Relaxed structures from a DFT study of a Si vacancy near the interface of HfO2 on Si(001)

They can include metastable forms and reference structures, such as a clean host or a free molecule. Learned potentials proposed many of the starting structures, and made any amorphous part.

A periodic cell (H8Hf78O180Si207, charge -1, net moment 1 μB), relaxed in HSE06:
473
Lattice="10.8885 10.8885 0 -10.8885 10.8885 0 -0.3885 -0.5417 31.6355" pbc="T T T"
O 1.561 9.438 0.105
O -4.152 9.653 0.137
O -9.395 9.448 0.171
O 1.305 4.162 0.302
O 1.275 15.108 0.268
Si -3.136 8.348 0.446
Si 7.686 8.399 0.409
Si 0.286 10.444 0.388
Si 0.251 21.38 0.423
Si 5.427 10.734 0.468
Si 2.477 3.034 0.575
Si 2.431 13.979 0.573
Si 0.106 16.201 0.647
Si 0.064 5.175 0.674
Si 2.505 8.239 0.707
Si -8.274 8.383 0.726
Si -5.015 4.992 0.765
Si -4.972 10.905 0.848
Si 7.493 14.094 0.776
Si -4.927 15.796 0.784
Si -3.266 14.066 0.938
Si -1.342 9.31 1.632
Si 1.29 1.319 1.725
Si 9.403 9.482 1.702
Si 1.233 12.232 1.683
Si -1.52 4.034 1.95
Si -4.16 6.816 1.948
Si 6.737 6.809 1.91
Si 3.994 9.528 1.922
Si 6.593 12.244 1.877
Si -6.78 14.89 1.95
Si 4.015 14.997 1.949
Si 1.305 17.751 1.944
Si 1.233 6.743 1.964
Si -6.731 9.655 1.951
Si -1.444 15.082 1.961
Si -3.693 12.251 2.428
Si 8.077 10.876 3.122
Si -0.168 13.533 3.147
Si -0.111 2.609 3.176
Si 2.689 5.398 3.249
Si -0.181 8.096 3.246
Si 2.562 10.928 3.174
Si -8.234 10.95 3.221
Si -0.166 19.07 3.209
Si -2.796 5.471 3.311
Si 5.333 8.138 3.257
Si -5.508 8.184 3.329
Si 5.252 13.55 3.305
Si -2.777 16.432 3.34
Si 2.629 16.35 3.281
Si -5.483 13.524 3.378
Si -1.848 12.253 4.228
Si -4.026 9.636 4.439
Si 1.251 4.028 4.535
Si 6.716 9.533 4.539
Si -9.653 9.555 4.53
Si 1.145 9.563 4.511
Si 1.215 14.914 4.522
Si -6.928 6.822 4.625
Si 3.92 6.834 4.621
Si 3.887 12.216 4.633
Si 9.402 12.197 4.561
Si 6.663 14.955 4.585
Si -4.236 15.065 4.635
Si -1.495 6.807 4.694
Si -6.911 12.223 4.688
Si -1.437 17.751 4.677
Si -0.396 10.892 5.721
Si -0.133 -0.025 5.936
Si -2.855 2.688 5.914
Si -0.099 5.396 5.93
Si -8.327 8.171 5.933
Si -2.949 8.18 5.928
Si 2.509 8.201 5.909
Si -5.517 10.773 5.902
Si 5.312 10.854 5.915
Si -2.896 13.606 5.885
Si 2.521 13.589 5.949
Si -0.098 16.296 5.931
Si 2.581 2.712 5.965
Si 5.273 5.49 5.989
Si 8.036 8.206 5.967
Si 5.285 16.298 5.957
Si 1.051 12.211 7.16
Si -1.508 14.943 7.244
Si 1.207 1.349 7.295
Si -1.491 4.05 7.269
Si 3.925 4.087 7.326
Si -4.238 6.78 7.29
Si 1.215 6.79 7.298
Si 6.66 6.843 7.303
Si -6.942 9.509 7.279
Si -1.561 9.512 7.259
Si 3.915 9.513 7.258
Si 9.393 9.533 7.331
Si -4.248 12.222 7.262
Si 6.657 12.225 7.285
Si 3.908 14.938 7.307
Si 1.23 17.67 7.304
Si 2.488 10.881 8.535
Si -0.153 2.704 8.649
Si -2.863 5.418 8.609
Si -5.618 8.125 8.642
Si -0.182 8.158 8.622
Si 5.262 8.166 8.648
Si -8.314 10.862 8.62
Si -2.893 10.875 8.649
Si -5.596 13.578 8.648
Si -0.179 13.588 8.619
Si 5.281 13.574 8.649
Si -2.865 16.321 8.597
Si 2.567 5.442 8.688
Si 8.008 10.879 8.678
Si 2.574 16.31 8.684
Si -0.155 19.021 8.663
Si 3.851 12.209 9.949
Si -1.512 1.363 10.014
Si -4.221 4.077 9.966
Si 1.191 4.06 10.027
Si -6.941 6.777 10.035
Si -1.529 6.771 9.992
Si 3.945 6.794 10.033
Si -9.662 9.508 9.985
Si -4.277 9.499 9.999
Si 1.208 9.512 9.953
Si 6.609 9.512 10.016
Si -6.99 12.219 9.997
Si -1.525 12.244 9.993
Si 1.183 14.929 10.006
Si -4.222 14.977 9.96
Si -1.526 17.647 10.005
Si -0.127 -0.009 11.332
Si -2.869 2.753 11.342
Si -2.937 8.095 11.338
Si 7.949 8.092 11.341
Si 2.559 8.167 11.344
Si -0.132 10.884 11.315
Si 5.203 10.866 11.346
Si -2.867 13.642 11.33
Si 2.549 2.68 11.38
Si -5.575 5.392 11.369
Si -0.167 5.426 11.385
Si 5.311 5.4 11.364
Si -8.318 8.151 11.359
Si -5.654 10.855 11.365
Si 2.541 13.562 11.368
Si -0.163 16.295 11.384
Si -1.531 9.495 12.566
Si 9.353 9.492 12.57
Si -4.303 12.318 12.608
Si 6.567 12.318 12.6
Si 3.94 4.033 12.705
Si 1.243 6.778 12.703
Si 3.938 14.912 12.698
Si 1.244 17.654 12.705
Si 1.197 1.329 12.777
Si -1.522 4.07 12.776
Si -4.256 6.733 12.785
Si 6.628 6.733 12.786
Si -7.001 9.49 12.774
Si 3.878 9.494 12.768
Si 1.193 12.212 12.769
Si -1.522 14.949 12.775
Si -2.901 10.93 13.79
Si 7.971 10.927 13.782
Si -0.199 8.15 13.938
Si -0.199 19.034 13.935
Si -0.13 2.729 14.149
Si 2.642 5.41 14.072
Si -5.666 8.083 14.122
Si 5.216 8.086 14.116
Si -5.618 13.583 14.113
Si -0.127 13.611 14.148
Si 5.267 13.583 14.114
Si 2.646 16.291 14.071
Si -2.892 5.375 14.19
Si -8.346 10.86 14.176
Si 2.538 10.861 14.175
Si -2.892 16.261 14.185
Si -4.214 9.595 15.135
Si 6.669 9.592 15.134
Si -1.657 1.318 15.269
Si -1.648 12.206 15.28
Si -1.422 6.773 15.391
Si -9.774 9.42 15.404
Si 1.115 9.42 15.409
Si -1.424 17.66 15.386
Si 1.302 4.096 15.497
Si -6.929 12.195 15.542
Si 3.959 12.192 15.541
Si 1.307 14.978 15.493
Si -4.3 4.027 15.58
Si -6.965 6.713 15.606
Si 3.92 6.719 15.606
Si -4.297 14.915 15.578
Si -2.782 8.348 16.418
Si 8.105 8.347 16.414
Si -0.57 10.596 16.546
Si 10.315 10.599 16.537
Si 1.984 7.616 16.628
Si 1.984 18.502 16.621
Si 0.328 5.867 16.702
Si -5.342 10.876 16.733
Si 5.544 10.873 16.733
Si 7.673 13.177 16.749
Si 0.331 16.753 16.687
Si -3.213 13.18 16.75
Si 2.905 2.966 16.87
Si 2.908 13.849 16.871
Si 5.137 5.201 17.083
Si 5.137 16.087 17.091
O -1.718 9.487 17.191
O 9.167 9.491 17.184
O -3.906 7.661 17.327
O 6.983 7.662 17.326
O -4.259 12.002 17.295
O 6.631 11.996 17.295
O 4.025 4.018 17.547
O 4.026 14.901 17.548
H -2.516 2.826 17.941
H -2.516 13.719 17.943
O -0.304 0.417 18.002
H 2.193 8.047 18.027
O -5.89 9.907 17.958
O 4.997 9.903 17.958
O -0.302 11.298 18.013
H 2.187 18.929 18.023
O -0.037 5.42 18.211
O -0.034 16.306 18.195
O 2.341 2.325 18.264
O 2.338 13.196 18.256
O -5.164 5.755 18.518
O 5.724 5.756 18.509
Hf -4.912 7.996 19.03
Hf 5.968 7.999 19.023
Hf -1.664 10.219 19.3
Hf 9.221 10.229 19.29
Hf 0.99 1.395 19.442
O -3.17 8.967 19.417
O 7.709 8.982 19.411
Hf 0.994 12.28 19.443
O -9.218 10.297 19.531
O 1.67 10.295 19.54
O -6.981 7.895 19.573
O 3.901 7.892 19.58
Hf -7.213 10.001 19.702
Hf 3.677 10.001 19.706
O -0.321 2.833 19.779
O -0.316 13.723 19.773
O -2.313 6.14 19.869
O -2.815 11.765 19.879
O 8.08 11.775 19.891
O 4.332 11.95 19.949
O -6.576 11.956 19.947
Hf -0.783 15.744 19.938
O -2.314 17.038 19.851
Hf -0.776 4.852 19.96
O -4.933 13.898 20.045
O 5.97 13.899 20.059
Hf -6.966 14.067 20.205
Hf 3.943 14.055 20.226
O -0.785 8.743 20.317
O -0.788 19.639 20.296
Hf -4.071 15.847 20.442
O 2.468 4.571 20.491
Hf -4.062 4.95 20.462
O 2.483 15.449 20.488
O -5.403 9.736 20.618
O 5.48 9.723 20.625
O -2.394 14.659 20.617
O -2.384 3.771 20.657
O -4.375 7.122 20.743
O 6.511 7.117 20.725
O -0.402 0.376 20.765
O -0.408 11.265 20.768
Hf -4.654 11.799 20.77
Hf 6.245 11.768 20.792
O 2.077 1.985 21.049
O 4.802 5.059 21.047
Hf 3.332 6.619 21.145
O 2.085 12.864 21.052
O 4.812 15.947 21.062
Hf 3.333 17.503 21.131
Hf -2.513 7.842 21.181
Hf -2.519 18.737 21.165
Hf -1.681 2.004 21.378
Hf -1.682 12.901 21.35
Hf -10.045 9.575 21.463
Hf 0.851 9.575 21.473
O 0.328 16.158 21.522
O 0.327 5.276 21.55
O 1.51 7.643 21.592
O -7.957 10.083 21.626
O 2.941 10.069 21.629
O 1.507 18.531 21.563
O -3.272 9.871 21.907
O 7.596 9.903 21.898
O -3.562 12.82 22.173
O 7.316 12.812 22.2
O -6.866 13.78 22.233
Hf 1.651 3.812 22.284
O -6.482 7.677 22.319
O 4.417 7.666 22.333
O 4.033 13.771 22.25
Hf 1.645 14.693 22.274
O -1.762 6.361 22.444
O -1.765 17.242 22.414
O -3.996 4.946 22.509
O -0.239 13.697 22.549
O -4 15.841 22.485
O -0.229 2.817 22.558
O -5.64 11.375 22.637
Hf -5.195 9.11 22.75
O 5.231 11.359 22.652
Hf -7.684 11.77 22.724
Hf 3.183 11.751 22.744
Hf 5.685 9.114 22.77
O -0.72 19.621 22.836
O 3.031 5.428 22.945
O -0.704 8.741 22.868
O 3.029 16.324 22.927
Hf 0.151 6.764 23.018
Hf 0.143 17.646 22.985
O 7.405 7.964 23.238
O 1.077 10.644 23.25
Hf -5.874 15.414 23.229
Hf 5.008 15.42 23.235
O -3.485 7.961 23.273
O -9.826 10.618 23.276
O -1.688 11.647 23.431
O 9.24 11.644 23.398
O 2.028 2.251 23.666
Hf -2.276 9.738 23.733
Hf 8.609 9.756 23.713
O 2.021 13.144 23.664
Hf -3.07 6.01 24.045
O 0.85 15.923 24.038
Hf -3.062 16.895 24.02
Hf 0.207 1.481 24.093
O 0.855 5.042 24.072
Hf -4.075 12.381 24.093
Hf 0.199 12.355 24.082
Hf 6.762 12.382 24.11
O 1.624 18.607 24.324
O 1.637 7.712 24.362
O -4.246 10.364 24.436
O 6.664 10.36 24.437
O -4.898 14.114 24.354
O 5.975 14.14 24.413
O -5.173 5.995 24.528
O 5.73 5.984 24.526
O 3.306 10.629 24.491
O -7.564 10.654 24.471
O -5.913 8.578 24.753
O 4.972 8.582 24.772
O -0.966 17.525 24.827
O -0.975 6.651 24.856
Hf 2.6 16.868 24.931
Hf 2.617 5.965 24.965
O 3.678 4.224 25.123
O 3.657 15.127 25.091
O -2.349 4.418 25.233
Hf -9.236 9.589 25.198
O -2.36 15.295 25.211
Hf 1.664 9.565 25.273
O 0.247 13.73 25.533
O 0.235 2.855 25.552
O 5.115 12.231 25.616
O -2.071 9.595 25.721
O 8.85 9.608 25.699
O -5.73 12.24 25.67
Hf -0.383 4.802 25.785
O -10.136 11.299 25.793
O 0.729 11.278 25.781
O -2.911 12.392 25.795
O 7.977 12.405 25.77
Hf -0.398 15.664 25.755
O -3.237 17.93 25.841
O -3.263 7.015 25.897
Hf -6.051 10.276 25.86
Hf 4.786 10.272 25.903
Hf 5.68 7.248 26.121
Hf -5.239 7.252 26.134
Hf 4.372 13.893 26.429
O -7.268 6.817 26.491
O 3.663 6.804 26.509
Hf -6.516 13.872 26.481
O 1.389 16.495 26.513
O 1.414 5.635 26.559
Hf -1.491 7.768 26.59
Hf -1.465 18.652 26.551
O 0.334 8.711 26.713
O -7.798 9.468 26.705
O 0.344 19.613 26.675
O 3.066 9.483 26.785
Hf -3.104 3.302 26.876
O -4.965 4.204 26.918
Hf -3.09 14.164 26.882
O -4.94 15.061 26.916
O -4.718 9.188 27.076
O 6.232 9.191 27.053
Hf -2.859 10.77 27.35
Hf 8.004 10.756 27.302
O -1.103 14.269 27.344
Hf 0.471 1.822 27.371
O 2.496 2.684 27.385
O -1.119 3.378 27.373
Hf 0.493 12.703 27.36
O 2.508 13.573 27.362
O -0.984 5.986 27.523
O -0.979 16.874 27.506
O -1.067 0.473 27.869
O -1.04 11.372 27.87
O 4.51 11.192 27.96
O 7.114 12.592 28.031
Hf 2.34 6.622 28.135
O 6.114 6.727 28.139
O -6.41 11.227 28.094
O -3.716 12.608 28.099
Hf 2.254 17.461 28.087
O -4.912 6.784 28.187
O -1.965 8.898 28.228
O 8.908 8.879 28.207
O -9.474 11.081 28.544
O 1.458 11.09 28.539
Hf -7.829 9.888 28.636
O -3.079 4.353 28.738
O 3.683 5.265 28.748
Hf -0.045 9.707 28.685
O -3.038 15.226 28.748
O 3.642 16.143 28.691
Hf -0.1 20.588 28.7
Hf 3.141 9.909 28.809
O -6.139 13.836 28.777
O 4.739 13.826 28.777
Hf -5.063 4.899 28.916
Hf -5.032 15.758 28.916
O 1.633 19.274 28.913
Hf -0.793 4.614 29.041
O 1.668 8.427 28.957
Hf -0.828 15.497 29.032
O 0.522 2.952 29.108
O 0.513 13.827 29.096
Hf 2.501 3.582 29.21
O 1.204 5.333 29.194
Hf 6.394 8.478 29.2
O -3.907 10.442 29.173
O 6.963 10.444 29.174
Hf 2.484 14.467 29.198
O 1.18 16.195 29.185
Hf -4.536 8.519 29.261
O 4.418 8.467 29.287
Hf 5.65 12.046 29.294
Hf -5.182 12.063 29.395
O -6.454 8.772 29.543
O -3.45 7.336 30.527
O 7.515 7.375 30.514
O -0.606 10.192 30.52
O 10.263 10.203 30.538
O 4.504 10.885 30.689
O -8.106 13.229 30.746
O -5.514 4.839 30.83
O 2.788 13.285 30.769
O -5.392 15.636 30.843
O -1.062 5.068 30.94
H 7.29 13.203 30.929
O -1.038 16.064 30.914
H -3.425 13.102 31.126
H 2.783 6.984 31.216
O -5.693 11.385 31.249
H 2.838 18.019 31.204
O 6.151 9.047 31.612

A periodic cell (H8Hf78O180Si207, charge -2), relaxed in HSE06:
473
Lattice="10.8885 10.8885 0 -10.8885 10.8885 0 -0.3885 -0.5417 31.6355" pbc="T T T"
O 1.517 9.399 0.097
O -4.171 9.619 0.058
O -9.41 9.434 0.169
O 1.301 4.148 0.299
O 1.282 15.103 0.258
Si 7.673 8.383 0.407
Si 0.223 10.386 0.415
Si 0.243 21.374 0.426
Si -3.019 8.403 0.453
Si 5.402 10.713 0.459
Si 2.477 3.028 0.575
Si 2.434 13.968 0.578
Si 0.066 5.169 0.678
Si 2.475 8.216 0.697
Si -8.288 8.369 0.726
Si 0.102 16.18 0.651
Si -5.005 5.022 0.774
Si -4.97 10.865 0.818
Si 7.479 14.1 0.773
Si -4.922 15.759 0.791
Si -3.275 14.007 0.953
Si 1.286 1.311 1.724
Si 9.389 9.475 1.697
Si 1.228 12.208 1.656
Si -1.489 9.597 1.78
Si -1.528 4.032 1.947
Si 6.731 6.786 1.906
Si -4.116 6.853 1.926
Si 3.969 9.512 1.912
Si -6.734 9.638 1.936
Si 6.574 12.24 1.858
Si 4.017 15.009 1.942
Si 1.293 17.738 1.945
Si 1.212 6.738 1.974
Si -6.784 14.871 1.958
Si -1.448 15.048 1.954
Si -3.682 12.154 2.436
Si -0.232 8.152 3.146
Si 8.061 10.873 3.11
Si -0.165 13.5 3.136
Si -0.118 2.605 3.17
Si 2.679 5.391 3.236
Si 5.322 8.124 3.242
Si -8.233 10.941 3.212
Si 2.55 10.924 3.168
Si -0.178 19.061 3.205
Si -2.797 5.481 3.306
Si -5.492 8.189 3.319
Si 5.245 13.552 3.296
Si 2.625 16.346 3.284
Si -2.779 16.408 3.33
Si -5.476 13.485 3.357
Si -1.858 12.201 4.194
Si -4.057 9.687 4.44
Si 1.239 4.031 4.529
Si -9.658 9.548 4.52
Si 1.126 9.536 4.478
Si 6.704 9.524 4.525
Si 1.203 14.902 4.511
Si -6.922 6.826 4.612
Si 3.913 6.821 4.612
Si 3.881 12.211 4.62
Si 9.391 12.192 4.55
Si -4.241 15.037 4.619
Si 6.662 14.957 4.572
Si -1.484 6.847 4.65
Si -6.924 12.223 4.685
Si -1.447 17.737 4.67
Si -0.398 10.873 5.699
Si -0.142 -0.031 5.925
Si -2.862 2.688 5.904
Si -0.114 5.417 5.904
Si -8.332 8.165 5.925
Si -2.958 8.197 5.895
Si 2.5 8.198 5.889
Si -5.552 10.768 5.917
Si 5.305 10.851 5.904
Si -2.888 13.581 5.859
Si 2.515 13.583 5.939
Si -0.106 16.284 5.924
Si 5.282 16.297 5.947
Si 2.566 2.711 5.957
Si 5.272 5.475 5.971
Si 8.026 8.197 5.954
Si 1.041 12.202 7.141
Si -1.497 4.06 7.25
Si -1.568 9.509 7.245
Si 3.906 9.507 7.243
Si -1.521 14.931 7.231
Si 1.194 1.347 7.287
Si 3.919 4.081 7.315
Si -4.239 6.791 7.267
Si 1.21 6.789 7.284
Si 6.651 6.832 7.291
Si -6.968 9.506 7.287
Si 9.385 9.526 7.318
Si -4.256 12.22 7.251
Si 6.653 12.221 7.274
Si 3.902 14.935 7.295
Si 1.223 17.663 7.293
Si 2.48 10.878 8.521
Si -0.165 2.709 8.635
Si -2.872 5.423 8.593
Si -5.625 8.122 8.631
Si -0.189 8.155 8.61
Si 5.255 8.161 8.634
Si -8.335 10.861 8.623
Si -2.9 10.872 8.637
Si -5.601 13.575 8.639
Si -0.185 13.581 8.605
Si 5.275 13.572 8.639
Si -2.87 16.314 8.587
Si 2.561 5.44 8.675
Si 8.002 10.875 8.668
Si 2.569 16.306 8.675
Si -0.161 19.016 8.654
Si 1.201 9.509 9.943
Si 3.844 12.204 9.937
Si -1.519 1.364 10.003
Si -4.227 4.078 9.954
Si 1.185 4.058 10.017
Si -6.946 6.774 10.027
Si -1.534 6.769 9.982
Si 3.939 6.791 10.023
Si -9.677 9.505 9.984
Si -4.283 9.497 9.989
Si 6.602 9.507 10.004
Si -6.997 12.217 9.989
Si -1.532 12.24 9.983
Si 1.176 14.923 9.995
Si -4.229 14.975 9.953
Si -1.533 17.642 9.996
Si -0.139 -0.008 11.328
Si -2.876 2.753 11.332
Si -2.943 8.093 11.329
Si 7.943 8.089 11.332
Si 2.553 8.165 11.335
Si -0.137 10.881 11.307
Si 5.198 10.863 11.336
Si -2.872 13.639 11.321
Si 2.542 2.679 11.372
Si -5.581 5.389 11.361
Si -0.173 5.424 11.376
Si 5.304 5.399 11.357
Si -8.324 8.149 11.351
Si -5.66 10.853 11.357
Si 2.536 13.559 11.359
Si -0.168 16.291 11.375
Si -1.536 9.492 12.559
Si 9.344 9.491 12.566
Si -4.307 12.315 12.601
Si 6.562 12.316 12.591
Si 3.934 4.031 12.698
Si 1.238 6.776 12.695
Si 3.932 14.909 12.691
Si 1.239 17.651 12.697
Si 1.191 1.327 12.771
Si -1.528 4.069 12.769
Si -4.261 6.731 12.777
Si 6.623 6.732 12.779
Si -7.006 9.487 12.767
Si 3.873 9.492 12.76
Si 1.188 12.209 12.761
Si -1.527 14.946 12.768
Si -2.905 10.928 13.785
Si 7.965 10.927 13.779
Si -0.203 8.149 13.933
Si -0.204 19.032 13.929
Si -0.135 2.728 14.143
Si 2.637 5.41 14.066
Si -5.669 8.081 14.116
Si 5.211 8.085 14.11
Si -5.623 13.582 14.106
Si -0.131 13.609 14.142
Si 5.263 13.581 14.108
Si 2.641 16.288 14.065
Si -2.896 5.374 14.184
Si -8.351 10.858 14.17
Si 2.534 10.859 14.169
Si -2.895 16.26 14.179
Si -4.217 9.593 15.132
Si 6.664 9.591 15.132
Si -1.66 1.317 15.266
Si -1.65 12.203 15.276
Si -1.425 6.771 15.388
Si -9.778 9.418 15.4
Si 1.111 9.418 15.404
Si -1.427 17.658 15.383
Si 1.298 4.096 15.492
Si -6.933 12.193 15.536
Si 3.956 12.19 15.535
Si 1.303 14.976 15.488
Si -4.304 4.026 15.575
Si -6.969 6.711 15.6
Si 3.916 6.717 15.6
Si -4.301 14.914 15.572
Si -2.784 8.347 16.416
Si 8.104 8.348 16.411
Si -0.571 10.595 16.545
Si 10.314 10.599 16.536
Si 1.98 7.614 16.624
Si 1.981 18.5 16.616
Si 0.325 5.865 16.701
Si -5.345 10.875 16.729
Si 5.542 10.873 16.731
Si -3.216 13.179 16.745
Si 7.67 13.177 16.745
Si 0.328 16.751 16.685
Si 2.903 2.964 16.865
Si 2.904 13.847 16.865
Si 5.133 5.2 17.079
Si 5.133 16.086 17.088
O -1.72 9.486 17.191
O 9.165 9.491 17.184
O -3.906 7.661 17.328
O 6.983 7.663 17.326
O -4.262 12.002 17.291
O 6.628 11.996 17.292
O 4.022 4.017 17.541
O 4.022 14.9 17.542
H -2.52 2.826 17.938
H -2.522 13.719 17.939
O -0.303 0.415 18.002
H 2.192 8.045 18.024
O -5.891 9.907 17.956
O 4.997 9.903 17.958
O -0.3 11.295 18.013
H 2.188 18.924 18.019
O -0.039 5.418 18.211
O 2.331 13.191 18.246
O -0.035 16.305 18.195
O 2.336 2.322 18.257
O -5.169 5.754 18.516
O 5.721 5.756 18.506
Hf -4.911 7.994 19.031
Hf 5.969 8 19.023
Hf -1.662 10.218 19.301
Hf 9.222 10.23 19.292
Hf 0.993 1.396 19.443
O -3.168 8.965 19.417
O 7.711 8.982 19.412
Hf 0.998 12.281 19.445
O -9.214 10.298 19.532
O 1.675 10.296 19.543
O -6.979 7.896 19.576
O 3.903 7.895 19.582
Hf -7.208 10.003 19.703
Hf 3.681 10.005 19.709
O -0.319 2.833 19.78
O -0.314 13.723 19.772
O -2.31 6.138 19.873
O -2.812 11.765 19.878
O 8.084 11.776 19.894
O -6.571 11.958 19.944
O 4.338 11.953 19.949
Hf -0.779 15.744 19.942
O -2.31 17.037 19.854
Hf -0.772 4.851 19.964
O -4.929 13.899 20.047
O 5.976 13.901 20.068
Hf -6.961 14.068 20.213
Hf 3.95 14.057 20.24
O -0.783 8.744 20.322
O -0.787 19.64 20.302
Hf -4.066 15.846 20.445
O 2.472 4.574 20.494
Hf -4.056 4.95 20.472
O 2.49 15.453 20.493
O -5.399 9.737 20.619
O 5.484 9.725 20.627
O -2.389 14.659 20.622
O -2.378 3.771 20.668
O -4.373 7.119 20.742
O 6.513 7.116 20.722
O -0.398 0.376 20.766
O -0.405 11.265 20.767
Hf -4.65 11.797 20.772
Hf 6.25 11.767 20.799
O 2.082 1.988 21.049
O 4.807 5.061 21.05
O 2.09 12.869 21.051
O 4.818 15.949 21.07
Hf 3.339 17.506 21.138
Hf 3.337 6.622 21.151
Hf -2.513 7.843 21.185
Hf -2.519 18.738 21.168
Hf -1.676 2.002 21.385
Hf -1.676 12.899 21.354
Hf -10.04 9.578 21.467
Hf 0.856 9.578 21.477
O 0.333 16.161 21.526
O 0.331 5.279 21.553
O 1.516 7.645 21.594
O -7.952 10.084 21.627
O 2.947 10.069 21.631
O 1.513 18.534 21.565
O -3.268 9.872 21.907
O 7.601 9.906 21.899
O -3.557 12.818 22.174
O 7.321 12.809 22.208
O -6.861 13.782 22.238
Hf 1.656 3.816 22.289
O -6.475 7.681 22.325
O 4.424 7.668 22.337
O 4.035 13.776 22.26
Hf 1.651 14.698 22.282
O -1.757 6.367 22.448
O -1.757 17.248 22.417
O -3.99 4.95 22.517
O -0.234 13.701 22.549
O -3.994 15.846 22.486
O -0.222 2.82 22.559
O -5.638 11.375 22.636
O 5.232 11.36 22.656
Hf -7.683 11.768 22.73
Hf -5.191 9.116 22.761
Hf 5.689 9.119 22.78
Hf 3.182 11.749 22.753
O -0.709 19.627 22.844
O 3.036 5.431 22.949
O -0.694 8.747 22.876
O 3.036 16.33 22.934
Hf 0.156 6.767 23.024
Hf 0.151 17.65 22.99
O 7.41 7.967 23.237
O 1.087 10.658 23.243
Hf -5.869 15.419 23.235
Hf 5.014 15.429 23.248
O -3.48 7.964 23.275
O -9.813 10.628 23.273
O -1.679 11.649 23.427
O 9.253 11.644 23.397
O 2.034 2.257 23.669
Hf -2.27 9.741 23.736
Hf 8.614 9.759 23.717
O 2.025 13.149 23.668
O 0.859 15.927 24.043
Hf -3.054 16.897 24.024
Hf 0.214 1.486 24.099
O 0.86 5.045 24.076
Hf -3.064 6.014 24.055
Hf -4.071 12.384 24.097
Hf 0.204 12.359 24.087
Hf 6.762 12.384 24.119
O 1.634 18.611 24.326
O 1.645 7.714 24.364
O -4.239 10.366 24.434
O 6.671 10.361 24.435
O -4.888 14.12 24.352
O 5.976 14.142 24.418
O -5.166 6.002 24.541
O 5.74 5.988 24.529
O 3.31 10.63 24.497
O -7.555 10.656 24.473
O -5.906 8.581 24.764
O 4.977 8.586 24.779
O -0.958 17.528 24.83
O -0.969 6.653 24.86
Hf 2.611 16.876 24.941
Hf 2.622 5.968 24.975
O 3.688 4.229 25.128
O 3.662 15.133 25.101
O -2.344 4.421 25.24
Hf -9.228 9.592 25.205
O -2.351 15.299 25.212
Hf 1.666 9.562 25.29
O 0.256 13.734 25.537
O 0.242 2.859 25.555
O 5.118 12.232 25.626
O -2.063 9.597 25.72
O 8.852 9.611 25.702
O -5.724 12.245 25.669
Hf -0.377 4.807 25.793
O -10.129 11.303 25.793
O 0.73 11.279 25.78
O -2.903 12.395 25.791
O 7.98 12.406 25.773
Hf -0.39 15.667 25.762
O -3.228 17.937 25.84
O -3.254 7.019 25.903
Hf -6.045 10.28 25.873
Hf 4.781 10.273 25.918
Hf 5.689 7.25 26.127
Hf -5.225 7.265 26.157
Hf 4.378 13.897 26.441
O -7.256 6.822 26.502
O 3.672 6.809 26.513
Hf -6.509 13.874 26.49
O 1.397 16.507 26.519
O 1.423 5.643 26.568
Hf -1.48 7.773 26.599
Hf -1.456 18.656 26.556
O 0.343 8.709 26.712
O -7.794 9.473 26.71
O 0.349 19.618 26.669
O 3.065 9.491 26.795
Hf -3.098 3.302 26.885
O -4.957 4.207 26.922
Hf -3.081 14.161 26.886
O -4.929 15.061 26.917
O -4.706 9.2 27.076
O 6.235 9.19 27.058
Hf 8.009 10.752 27.311
O -1.095 14.271 27.344
Hf 0.477 1.825 27.376
O 2.502 2.689 27.388
O -1.112 3.38 27.377
Hf -2.857 10.763 27.357
Hf 0.497 12.701 27.366
O 2.514 13.574 27.369
O -0.978 5.989 27.525
O -0.975 16.876 27.508
O -1.063 0.478 27.87
O -1.037 11.376 27.873
O 4.514 11.188 27.969
O 7.115 12.586 28.034
O 6.127 6.723 28.14
O -6.403 11.228 28.093
O -3.711 12.604 28.095
Hf 2.268 17.464 28.099
Hf 2.36 6.636 28.151
O -4.894 6.794 28.212
O -1.959 8.906 28.227
O 8.917 8.884 28.208
O -9.47 11.085 28.547
O 1.461 11.095 28.544
Hf -7.818 9.889 28.646
O -3.072 4.349 28.74
Hf -0.047 9.714 28.712
O -3.028 15.222 28.75
O 3.651 16.138 28.693
Hf -0.092 20.593 28.706
O 3.697 5.267 28.756
Hf 3.142 9.918 28.839
O -6.133 13.836 28.772
O 4.748 13.823 28.779
Hf -5.053 4.904 28.924
Hf -5.022 15.753 28.923
O 1.631 19.279 28.911
Hf -0.782 4.618 29.046
O 1.668 8.436 28.963
Hf -0.822 15.497 29.037
O 0.53 2.957 29.108
O 0.517 13.829 29.099
Hf 2.509 3.587 29.216
O 1.216 5.339 29.195
Hf 6.379 8.473 29.208
O -3.902 10.443 29.179
O 6.961 10.438 29.182
Hf 2.488 14.466 29.208
O 1.186 16.197 29.187
O 4.398 8.434 29.259
Hf -4.519 8.518 29.326
Hf 5.656 12.045 29.304
Hf -5.174 12.063 29.401
O -6.464 8.751 29.531
O -3.364 7.355 30.529
O 7.506 7.363 30.508
O -0.615 10.184 30.527
O 10.261 10.207 30.539
O 4.475 10.847 30.666
O -8.103 13.228 30.744
O -5.507 4.853 30.831
O 2.799 13.28 30.77
O -5.376 15.604 30.847
O -1.059 5.054 30.939
H 7.267 13.211 30.92
O -1.037 16.058 30.915
H -3.444 13.081 31.124
H 2.774 6.977 31.206
O -5.707 11.364 31.234
H 2.815 18.003 31.2
O 6.13 9.027 31.596
